C$_5$H$_{12}$CdCl$_3$N (space group Cc)
functional: r²SCAN+rVV10
N 2p orbital occupancy per atom: 4.0
normalized first moment of the occupied N 2p projected density of states about the VBM: -7.19 eV
H 1s orbital occupancy per atom: 0.7
normalized first moment of the occupied H 1s projected density of states about the VBM: -4.69 eV
Cd 4d orbital occupancy per atom: 10
normalized first moment of the occupied Cd 4d projected density of states about the VBM: -6.36 eV

Hf4AgIn (space group Cmmm)
functional: r2SCAN
In 5p orbital occupancy per atom: 2.6
centroid of the occupied In 5p PDOS (E$_F$ = 0): -2.67 eV

K$_3$BiHg$_2$O$_6$ (space group C2/m)
functional: r2SCAN
Hg 5d orbital occupancy per atom: 9.8
normalized first moment of the occupied Hg 5d projected density of states about the VBM: -5.54 eV
O 2p orbital occupancy per atom: 5.1
normalized first moment of the occupied O 2p projected density of states about the VBM: -1.84 eV

Ra2ScOsO6 (space group Fm-3m)
functional: r2SCAN
Sc 3d orbital occupancy per atom: 1.3
normalized first moment of the occupied Sc 3d projected density of states about the VBM: -3.94 eV
Os 5d orbital occupancy per atom: 5.3
normalized first moment of the occupied Os 5d projected density of states about the VBM: -4.42 eV
O 2p orbital occupancy per atom: 5.1
normalized first moment of the occupied O 2p projected density of states about the VBM: -3.43 eV

Ba2(CO3)F2 (space group Pbcn)
functional: r2SCAN
F 2p orbital occupancy per atom: 5.8
normalized first moment of the occupied F 2p projected density of states about the VBM: -2.82 eV

Ba$_2$FeO$_4$ (space group P2$_1$/c)
functional: r²SCAN+U
Ba 5p orbital occupancy per atom: 5.9
normalized first moment of the occupied Ba 5p projected density of states about the VBM: -11.02 eV
Fe 3d orbital occupancy per atom: 5.8
normalized first moment of the occupied Fe 3d projected density of states about the VBM: -4.73 eV
O 2p orbital occupancy per atom: 5.2
normalized first moment of the occupied O 2p projected density of states about the VBM: -2.08 eV

La2Cu4AuSn3 (space group P-4m2)
functional: r2SCAN
Au 5d orbital occupancy per atom: 9.7
centroid of the occupied Au 5d PDOS (E$_F$ = 0): -4.81 eV
Sn 5s orbital occupancy per atom: 1.4
centroid of the occupied Sn 5s PDOS (E$_F$ = 0): -7.72 eV
Sn 5p orbital occupancy per atom: 3.2
centroid of the occupied Sn 5p PDOS (E$_F$ = 0): -2.70 eV

In$_5$Sb (space group Cmmm)
functional: r2SCAN
Sb 5p orbital occupancy per atom: 3.3
centroid of the occupied Sb 5p PDOS (E$_F$ = 0): -2.91 eV

Li$_2$CaHgCl$_6$ (space group R3)
functional: r2SCAN
Hg 5d orbital occupancy per atom: 10
normalized first moment of the occupied Hg 5d projected density of states about the VBM: -4.92 eV
Cl 3p orbital occupancy per atom: 5.7
normalized first moment of the occupied Cl 3p projected density of states about the VBM: -1.33 eV

BaSr$_2$Cd$_4$ (space group Immm)
functional: r2SCAN
Ba 5p orbital occupancy per atom: 6.0
centroid of the occupied Ba 5p PDOS (E$_F$ = 0): -14.17 eV
Cd 4d orbital occupancy per atom: 10
centroid of the occupied Cd 4d PDOS (E$_F$ = 0): -9.04 eV

α-manganese arsenide
functional: r2SCAN
Mn 3d orbital occupancy per atom: 5.5
centroid of the occupied Mn 3d PDOS (E$_F$ = 0): -3.46 eV
As 4s orbital occupancy per atom: 1.8
centroid of the occupied As 4s PDOS (E$_F$ = 0): -11.51 eV
As 4p orbital occupancy per atom: 4.0
centroid of the occupied As 4p PDOS (E$_F$ = 0): -3.66 eV

BiTa$_3$(PO$_4$)$_6$ (space group R3)
functional: r2SCAN
Bi 6s orbital occupancy per atom: 1.9
normalized first moment of the occupied Bi 6s projected density of states about the VBM: -6.93 eV
Bi 6p orbital occupancy per atom: 1.1
normalized first moment of the occupied Bi 6p projected density of states about the VBM: -5.02 eV
Ta 5d orbital occupancy per atom: 2.3
normalized first moment of the occupied Ta 5d projected density of states about the VBM: -5.26 eV

Ce(H$_2$PO$_2$)$_3$·H$_2$O (space group P$\bar{1}$)
functional: r²SCAN+rVV10
Ce 5d orbital occupancy per atom: 1.0
normalized first moment of the occupied Ce 5d projected density of states about the VBM: -6.60 eV
Ce 4f orbital occupancy per atom: 1.2
normalized first moment of the occupied Ce 4f projected density of states about the VBM: -0.33 eV
H 1s orbital occupancy per atom: 0.8
normalized first moment of the occupied H 1s projected density of states about the VBM: -6.90 eV

CdCoPuO$_6$ (space group P$\bar{3}$1c)
functional: r²SCAN+U
Pu 5f orbital occupancy per atom: 4.7
normalized first moment of the occupied Pu 5f projected density of states about the VBM: -2.33 eV
O 2p orbital occupancy per atom: 4.6
normalized first moment of the occupied O 2p projected density of states about the VBM: -2.98 eV

trolleite (Al$_4$(PO$_4$)$_3$(OH)$_3$)
functional: r2SCAN
Al 3p orbital occupancy per atom: 0.7
normalized first moment of the occupied Al 3p projected density of states about the VBM: -4.97 eV
H 1s orbital occupancy per atom: 0.3
normalized first moment of the occupied H 1s projected density of states about the VBM: -5.80 eV
P 3p orbital occupancy per atom: 1.1
normalized first moment of the occupied P 3p projected density of states about the VBM: -5.38 eV

HfCuSiAs (space group P4/nmm)
functional: r2SCAN
As 4s orbital occupancy per atom: 1.5
centroid of the occupied As 4s PDOS (E$_F$ = 0): -12.36 eV
As 4p orbital occupancy per atom: 3.9
centroid of the occupied As 4p PDOS (E$_F$ = 0): -4.41 eV

La$_3$Pd$_4$Si$_2$ (space group C2/m)
functional: r2SCAN
La 5d orbital occupancy per atom: 2.0
centroid of the occupied La 5d PDOS (E$_F$ = 0): -2.34 eV
La 4f orbital occupancy per atom: 0.2
centroid of the occupied La 4f PDOS (E$_F$ = 0): -1.87 eV
Pd 4d orbital occupancy per atom: 9.3
centroid of the occupied Pd 4d PDOS (E$_F$ = 0): -3.31 eV

C$_{20}$H$_{10}$Br$_2$O$_5$ (space group Cc)
functional: r²SCAN+rVV10
C 2p orbital occupancy per atom: 2.7
normalized first moment of the occupied C 2p projected density of states about the VBM: -5.19 eV
H 1s orbital occupancy per atom: 0.7
normalized first moment of the occupied H 1s projected density of states about the VBM: -7.15 eV
O 2p orbital occupancy per atom: 4.1
normalized first moment of the occupied O 2p projected density of states about the VBM: -5.81 eV

Ba$_3$WO$_5$Br$_2$ (space group Cmcm)
functional: r2SCAN
Br 4p orbital occupancy per atom: 5.8
normalized first moment of the occupied Br 4p projected density of states about the VBM: -1.44 eV

inverse spinel nickel manganite (space group Imma)
functional: r²SCAN+U
Ni 3d orbital occupancy per atom: 8.2
normalized first moment of the occupied Ni 3d projected density of states about the VBM: -2.85 eV
Mn 3d orbital occupancy per atom: 5.0
normalized first moment of the occupied Mn 3d projected density of states about the VBM: -3.76 eV
O 2p orbital occupancy per atom: 5.1
normalized first moment of the occupied O 2p projected density of states about the VBM: -4.02 eV

BaCaCr$_2$O$_8$ (space group P$\bar{3}$m1)
functional: r2SCAN
Ba 5p orbital occupancy per atom: 5.9
normalized first moment of the occupied Ba 5p projected density of states about the VBM: -10.18 eV
Cr 3d orbital occupancy per atom: 3.9
normalized first moment of the occupied Cr 3d projected density of states about the VBM: -3.58 eV
O 2p orbital occupancy per atom: 4.8
normalized first moment of the occupied O 2p projected density of states about the VBM: -1.99 eV

K3Na2LiPoO6 (space group Cc)
functional: r2SCAN
K 3p orbital occupancy per atom: 6.0
normalized first moment of the occupied K 3p projected density of states about the VBM: -12.32 eV
Po 6p orbital occupancy per atom: 1.4
normalized first moment of the occupied Po 6p projected density of states about the VBM: -3.84 eV
O 2p orbital occupancy per atom: 5.2
normalized first moment of the occupied O 2p projected density of states about the VBM: -1.22 eV

Sr11Sb10 (space group I4/mmm)
functional: r²SCAN+rVV10
Sb 5s orbital occupancy per atom: 1.8
centroid of the occupied Sb 5s PDOS (E$_F$ = 0): -8.62 eV
Sb 5p orbital occupancy per atom: 4.5
centroid of the occupied Sb 5p PDOS (E$_F$ = 0): -1.77 eV

Ba3Pt2Zn4 (space group C2/m)
functional: r2SCAN
Ba 5p orbital occupancy per atom: 6.0
centroid of the occupied Ba 5p PDOS (E$_F$ = 0): -13.94 eV
Pt 5d orbital occupancy per atom: 9.5
centroid of the occupied Pt 5d PDOS (E$_F$ = 0): -2.90 eV
Zn 3d orbital occupancy per atom: 10
centroid of the occupied Zn 3d PDOS (E$_F$ = 0): -7.37 eV